Simulation summary

LDA predicts that trigonal ordered PtSe1.5Te0.5 (No. 156) (-2% uniaxial deformation along [1-100]) has a density of states within about 0.2 eV of the Fermi level of 0.308 states/eV per atom.
r2SCAN predicts that tetragonal Au3Ta (No. 123) has a density of states within about 0.2 eV of the Fermi level of 0.519 states/eV per atom and a mean Fermi velocity of 6.716 10⁵ m/s.
HSE06 predicts that tetragonal ordered W0.5Mo0.5Pt2 (No. 123) has a density of states within about 0.2 eV of the Fermi level of 0.547 states/eV per atom, a shear modulus (Hill average) of 127.6 GPa, a Young's modulus (Hill average) of 333.1 GPa, an elastic constant C11 of 542.6 GPa, an elastic constant C12 of 105.1 GPa and an elastic constant C13 of 206.8 GPa.
OFR2 gives Y3Al (Pm-3m) a density of states within about 0.2 eV of the Fermi level of 1.206 states/eV per atom and a mean Fermi velocity of 2.998 10⁵ m/s.
HSE06 predicts that RuCu7 (Fm-3m) has a density of states within about 0.2 eV of the Fermi level of 0.352 states/eV per atom.
AM05 predicts that cubic Ag2LiSi (No. 225) has a density of states within about 0.2 eV of the Fermi level of 0.236 states/eV per atom and a mean Fermi velocity of 11.15 10⁵ m/s.
HSE06 predicts that tetragonal PbYZr (No. 129) has a density of states within about 0.2 eV of the Fermi level of 0.490 states/eV per atom.
r2SCAN-L gives tetragonal HfIn4Ta (No. 123) ((001) plane strained biaxially by +2%) a density of states within about 0.2 eV of the Fermi level of 0.558 states/eV per atom, an energy relative to the unstrained cell of 9.097 meV/atom and a mean in-plane stress, positive in tension of 2.969 GPa.